Simulation summary

At the PET-OMat-S (machine-learned potential) level, NaGaSe2 in I-42d shows a K_0 of 27 GPa.